First-principles data

A two-dimensional structure of Sb2Se2Te (under an in-plane biaxial strain of +3%) was studied in SevenNet-0 (machine-learned potential), where its lowest optical phonon frequency at Γ (imaginary shown as negative) equals 24.05 1/cm.
AgAuCl2O8 [#160] was studied in MACE-MPA-0+D3(BJ) (machine-learned potential), where its lowest optical phonon frequency at Γ (imaginary shown as negative) equals -78.82 1/cm.
Within PET-OMAD-S (machine-learned potential), CSi5Sn2 [#35] is found to have a lowest optical phonon frequency at Γ (imaginary shown as negative) of 72.92 1/cm.
A sheet of MoSe2 was studied in PET-OMAD-S (machine-learned potential), where its lowest optical phonon frequency at Γ (imaginary shown as negative) equals 162.7 1/cm.
In2S3 [R-3m] (on the lattice of Sb2S3) was studied in PBE+D3(BJ), where its lowest optical phonon frequency at Γ (imaginary shown as negative) equals -101.7 1/cm.
A sheet of CdI2 (-1.5% biaxial strain in its plane) was studied in SevenNet-0 (machine-learned potential), where its lowest optical phonon frequency at Γ (imaginary shown as negative) equals 44.13 1/cm.
Within MACE-MPA-0 (machine-learned potential), AlN4Y3 [#166] is found to have a lowest optical phonon frequency at Γ (imaginary shown as negative) of 95.40 1/cm.
YAl3Ga2N6 [P3m1] was studied in PBEsol, where its lowest optical phonon frequency at Γ (imaginary shown as negative) equals 79.76 1/cm.
C2TaTi [#59] (+2.4% uniaxial deformation along [100]) was studied in PBEsol, where its lowest optical phonon frequency at Γ (imaginary shown as negative) equals 127.4 1/cm.
Within SevenNet-l3i5 (machine-learned potential), H2MoO6Si [#148] is found to have a lowest optical phonon frequency at Γ (imaginary shown as negative) of -1623 1/cm.
Within rev-vdW-DF2, 2H-WS2 [P63/mmc] is found to have a lowest optical phonon frequency at Γ (imaginary shown as negative) of 26.72 1/cm.
anatase (titanium dioxide) (+3% equibiaxial strain in (001), other strain components zero) was studied in PBEsol, where its lowest optical phonon frequency at Γ (imaginary shown as negative) equals -59.93 1/cm.